Relaxed structures from a DFT study of Ga on Si's site next to Ti on Si's site in SiC (P63mc); 4H polytype, on the hexagonal site of Si and the quasi-cubic site of Si

They can include metastable forms, forms that only their symmetry keeps from distorting, and reference structures, such as a clean host or a free molecule. Many lattices were held, and may come from another functional. Learned potentials proposed many of the starting structures, and made any amorphous part.

A supercell with the defect (80 C, 1 Ga, 78 Si and 1 Ti atoms, net moment 1 μB), relaxed in HSE06:
160
Lattice="-6.1558 10.6622 0 7.6948 -2.6655 -10.0772 -12.3116 -5.3311 0" pbc="T T T"
Si -6.155 -5.331 -10.068
Si -4.62 2.665 -10.066
Si -1.54 2.673 -10.062
Si -3.073 5.325 -10.062
C -6.154 -5.329 -8.162
C -3.067 -5.328 -8.199
C -7.702 -2.661 -8.198
C -4.609 -2.656 -8.198
C -1.535 -2.662 -8.191
C 1.541 -2.664 -8.187
C 4.616 -2.672 -8.195
C -9.236 0 -8.19
C -6.162 0 -8.188
C -3.072 0.007 -8.193
C -0.001 0.003 -8.19
C 3.07 0.003 -8.196
C -10.773 2.659 -8.197
C -7.698 2.662 -8.187
C -4.627 2.66 -8.174
C -1.529 2.664 -8.174
C 1.539 2.666 -8.187
C -6.148 5.335 -8.192
C -3.075 5.339 -8.174
C 0.001 5.331 -8.189
Si -4.593 -6.233 -7.57
Si -3.074 -3.551 -7.566
Si 0.002 -3.554 -7.559
Si -6.156 -3.525 -7.571
Si -7.7 -0.888 -7.558
Si -4.613 -0.875 -7.57
Si -1.54 -0.884 -7.56
Si 1.534 -0.887 -7.557
Si 4.593 -0.901 -7.567
Si -9.236 1.774 -7.558
Si -6.159 1.776 -7.554
Si -3.077 1.783 -7.557
Si 0.003 1.777 -7.551
Si 3.077 1.778 -7.559
Si -7.682 4.441 -7.568
Si -4.613 4.44 -7.557
Si -1.537 4.444 -7.553
Si 1.538 4.443 -7.558
Si -0.001 7.108 -7.559
Si -3.079 7.107 -7.549
C -7.809 -6.284 -5.704
C -9.237 -3.555 -5.662
C -3.074 -3.55 -5.673
C -6.157 -3.42 -5.705
C -10.775 -0.889 -5.661
C -7.706 -0.874 -5.662
C -1.546 -0.885 -5.664
C 1.511 -0.889 -5.662
C -4.604 -0.848 -5.684
C -12.314 1.777 -5.662
C -9.227 1.762 -5.662
C -6.156 1.777 -5.66
C -3.072 1.788 -5.661
C 0 1.776 -5.657
C -10.658 4.379 -5.704
C -7.655 4.438 -5.683
C -4.609 4.436 -5.661
C -1.535 4.444 -5.658
C -6.156 7.106 -5.664
C -3.091 7.089 -5.658
Ti -6.151 -5.326 -5.096
Si -4.604 -2.62 -5.064
Si -9.188 5.322 -5.06
Si -1.538 -2.664 -5.043
Si -7.705 -2.646 -5.039
Si -12.31 0.001 -5.037
Si -9.236 0 -5.038
Si -6.157 0.003 -5.048
Si -3.073 0.017 -5.041
Si -0.013 0.001 -5.036
Si 3.049 -0.006 -5.037
Si -10.761 2.65 -5.039
Si -7.693 2.666 -5.048
Si -4.616 2.663 -5.04
Si -1.534 2.671 -5.037
Si 1.537 2.666 -5.037
Si -6.138 5.329 -5.042
Si -3.077 5.321 -5.036
Si -4.62 7.996 -5.039
Si -1.557 7.977 -5.036
C -4.6 -2.539 -3.208
C -6.155 0.01 -3.156
C -3.067 0.022 -3.15
C -7.685 2.663 -3.156
C -9.122 5.291 -3.205
C -6.129 5.329 -3.153
C -7.689 7.998 -3.153
C -4.62 7.993 -3.15
C -9.267 -5.334 -3.148
C -10.776 -2.665 -3.146
C -7.701 -2.668 -3.147
C -12.31 0 -3.147
C -9.237 -0.001 -3.148
C -0.01 0.001 -3.146
C -13.868 2.642 -3.146
C -10.777 2.666 -3.147
C -4.614 2.663 -3.149
C -1.535 2.671 -3.147
C -12.424 5.27 -3.127
C -3.074 5.32 -3.146
Si -7.728 -4.457 -2.514
Si -10.787 -4.444 -2.517
Si -12.311 -1.775 -2.517
Si -9.238 -1.778 -2.517
Si -6.167 -1.784 -2.512
Si -3.067 -1.762 -2.521
Si -13.855 0.878 -2.517
Si -10.775 0.889 -2.517
Si -7.706 0.883 -2.512
Si -4.613 0.888 -2.517
Si -1.536 0.898 -2.514
Si -12.339 3.537 -2.514
Si -15.397 3.55 -2.52
Si -9.241 3.551 -2.515
Si -6.15 3.556 -2.519
Si -3.075 3.55 -2.515
Ga -10.788 6.201 -2.505
Si -7.672 6.216 -2.522
Si -4.605 6.219 -2.52
Si -6.154 8.885 -2.52
C -10.777 -4.442 -0.623
C -12.311 -1.776 -0.62
C -9.232 -1.774 -0.625
C -6.153 -1.78 -0.624
C -13.852 0.885 -0.623
C -10.769 0.891 -0.625
C -7.694 0.889 -0.623
C -4.616 0.887 -0.624
C -1.539 0.891 -0.618
C -12.316 3.546 -0.615
C -15.392 3.553 -0.624
C -9.234 3.559 -0.626
C -6.156 3.556 -0.627
C -3.077 3.552 -0.619
C -13.862 6.221 -0.614
C -7.692 6.219 -0.625
C -4.616 6.22 -0.625
C -9.232 8.883 -0.627
C -6.155 8.884 -0.626
C -10.776 6.217 -0.523
Si -10.77 -2.665 -0.006
Si -7.694 -2.667 0
Si -12.309 0.003 -0.005
Si -9.233 0.001 -0.001
Si -6.152 -0.002 0.001
Si -3.078 -0.005 -0.003
Si -0.002 -0.004 -0.004
Si -13.855 2.663 0
Si -10.774 2.669 -0.002
Si -7.695 2.67 -0.001
Si -4.62 2.666 -0.004
Si -15.395 5.329 0.001
Si -6.156 5.332 -0.001
Si -3.081 5.331 -0.004
Si -7.694 7.995 -0.003
Si -4.618 7.995 -0.002
